compound, symmetry, case, theory, remark, calculated energy band gap [eV], experiment
(010) KSb₂ surface, No. 12, film thickness 6.3 Å, r2SCAN, doubtful: the gap is so narrow that the bands may be crossed or inverted, 0.08, -
CSi₅, No. 119, -, PBEsol, -, 0.00, -
BaO₆SrTiZr, No. 82, -, PBEsol, -, 2.53, -
(010) marcasite FeTe₂ surface, -, film thickness 12.5 Å, PBE, doubtful, 0.00, bulk FeTe2 (Pnnm): band gap 0.92 eV (thermal gap)